Calculated properties

- LiNbO3-type MgTiO3, ε_[1-100] = +0.75%, uniaxial: HSE06 (remark: doubtful: two programs disagree under PBEsol) electron effective mass 1.72 mₑ
- LiCdInSe3 (space group #8), +3% biaxial (010) strain at constant perpendicular cell length: HSEsol electron effective mass 0.17 mₑ
- C28H24N2O4S4 (space group #2), at a pressure of 1 GPa: PBEsol+D3(BJ) electron effective mass 1.96 mₑ
- TiNBr (space group #166), (0001) biaxial strain, ε = -0.75%: LDA electron effective mass 1.32 mₑ
- GaAl2As3 (space group P3m1): GLLB-SC electron effective mass 0.10 mₑ
- TiSHCl (space group #160), (0001) biaxial strain, ε = -1.6%: TM electron effective mass 1.39 mₑ
- gamma-Ba4Ta2O9 (space group #176): r2SCAN electron effective mass 0.96 mₑ
- CB4Cl6O (space group #160): rMS-RPBEl (remark: doubtful: the result may have an error that comes from the set-up or the analysis) electron effective mass 3.08 mₑ
- Rb2PbCl4 (space group #12): mTASK (remark: doubtful) electron effective mass 1.01 mₑ
- Al2Se3 (space group #109): BLYP electron effective mass 0.28 mₑ
- Sr4SbAsBr2 (space group #11): r2SCAN (remark: doubtful) electron effective mass 0.35 mₑ
- AlB4N5 (space group #119), -1.5% biaxial (100) strain at constant perpendicular cell length: r2SCAN electron effective mass 0.49 mₑ
- wurtzite GaAs: MS2 electron effective mass 0.05 mₑ [observed: GaAs (zincblende, F-43m): electron mass 0.068 m_e]
- YAuSnS3 (space group #63): r2SCAN (remark: doubtful) electron effective mass 0.45 mₑ
- ordered Cd0.5Zn0.5Se0.75Te0.25 (space group #5), (001) biaxial strain, ε = +1%: PBEsol electron effective mass 0.06 mₑ
- ordered Mg0.4Cd0.6Se0.6Te0.4 (space group #160): PBEsol electron effective mass 0.08 mₑ
- Si2N2O (space group Cmc21), +2.4% shear strain between [100] and [010]: PBEsol electron effective mass 0.46 mₑ
- BaSr2Ti3O9 (space group P-3m1), +2.4% uniaxial strain along [11-20]: mBJ (remark: doubtful: the result may have an error that comes from the set-up or the analysis) electron effective mass 0.79 mₑ
- CsTaCl6 (space group #12): mBEEF (remark: doubtful) electron effective mass 2.00 mₑ
- ordered PbZr0.5Ti0.5O3 (space group #25), (001) biaxial strain, ε = -1.5%: LDA (remark: doubtful) electron effective mass 0.90 mₑ
- ZnSiO3 (space group #161): vdW-DF electron effective mass 0.31 mₑ
- C4H4N8 (space group P21/c), at 1 GPa: BEEF-vdW electron effective mass 1.80 mₑ
- stannite-type Cu2CdSiTe4, (110) biaxial strain, ε = +1.2%: HSE06 (remark: doubtful: the k-points may have missed a band edge, or a crossing of bands) electron effective mass 0.12 mₑ
- ordered NaSbSe0.5S1.5 (space group #12): MS-B86bl electron effective mass 0.26 mₑ